Computed values

the reaction Hf(N(CH3)2)2* → Hf(CH3NCH2)(N(CH3)2)* + H* on Hf/N-terminated HfN(100) was studied in optB88-vdW//rev-vdW-DF2 (remark: this method puts whole depositions too far uphill; the program warned about an electronic state), where its reaction energy (each species adsorbed separately) equals -0.02 eV.

Within RPBE//r2SCAN+rVV10, the removal of one surface atom as GaCl3(g) on surface obtained by adsorbing 6.0 HCl per nm² on bare a-InGaZnO4 (1.16 nm² supercell) (remark: not checked against measurements; a rebuilt layer, which a real surface needn't reach; an upper bound; one patch of a glass that a learned potential made) is found to have a removal energy (at the easiest site found, with any ligands taken from the surface) of 1.41 eV.

CaCu2Ge2 in I4/mmm (r2SCAN structure) was studied in r2SCAN + SOC, where its mean Fermi velocity equals 9.14 ×10⁵ m/s.

the gas-phase protolysis MoO2Cl2 + HN(CH3)2 → MoO2(N(CH3)2)Cl + HCl was studied in transition-state theory with Eckart tunneling on PW6B95-D3(BJ)//ωB97X-D3(BJ) (remark: the same calculation in ωB97M-V missed its lab check on rates), where its log10 of the rate constant in cm³ molecule⁻¹ s⁻¹ (100 °C, high-pressure limit) equals -20.8, its log10 of the rate constant in cm³ molecule⁻¹ s⁻¹ (200 °C, high-pressure limit) equals -19.5, its log10 of the rate constant in cm³ molecule⁻¹ s⁻¹ (300 °C, high-pressure limit) equals -18.6 and its log10 of the rate constant in cm³ molecule⁻¹ s⁻¹ (400 °C, high-pressure limit) equals -17.9.

Within ωB97M-V/C-PCM//B3LYP-D4, the aqueous cleavage of the Si-Ge bond of SiH(SiH3)2-GeH3 (a cluster model of SiGe) by F⁻ (3 further explicit waters, etchant at 1 mol/L, associative path) (remark: this method missed its lab check) is found to have a Gibbs energy of the reactant complex relative to the separated reactants (25 °C) of 43.6 kJ/mol, a Gibbs energy of the first transition state relative to the separated reactants (Si-F forms, 25 °C) of 49.2 kJ/mol, a Gibbs energy of the first intermediate relative to the separated reactants (adduct, 25 °C) of 42.9 kJ/mol, a Gibbs energy of the second intermediate relative to the separated reactants (with the bond broken and a new group on the center, 25 °C) of 72.6 kJ/mol, a Gibbs energy of the third transition state relative to the separated reactants (Si-O forms and H transfer, 25 °C) of 82.7 kJ/mol and a Gibbs energy of the product complex relative to the separated reactants (25 °C) of -4.0 kJ/mol.

Within r2SCAN on r2SCAN+rVV10 geometries, a Cl atom (bonded to Al) of intact adsorbed AlMe2Cl on F-covered α-cristobalite SiO2(101) (F coverage = 4.9 nm⁻²) (surface concentration Γ = 0.61 nm⁻²) is found to have a Bader charge of Cl (ground state) of -0.82 e, a Bader charge of Cl (with the core hole, counting its charge) of 0.01 e and an adsorbate's gain of Bader electrons with the core hole (which overstates the charge transfer) of 0.06.

Within scalar-relativistic Hartree-Fock, an isolated neutral Ta–Au atom pair (zero of energy at infinitely separated atoms, lowest electronic state obtained) (remark: not checked against measurements) is found to have an interaction energy (1 Å apart) of 306.8 eV.

the reaction Mo(N(CH3)2)4* → Mo(CH3NCH2)(N(CH3)2)3* + H* on Mo(110) was studied in optB88-vdW//rev-vdW-DF2 (remark: this method puts whole depositions too far uphill), where its reaction energy (each species adsorbed separately) equals -1.07 eV.